Computed values

Crystal, Symmetry, Case, Functional, Remark, Highest phonon wavenumber at q = 0 (without LO–TO splitting) [cm⁻¹]
Hf2C, P-3m1, on the lattice of Ta2C, BEEF-vdW, without LO-TO splitting, 637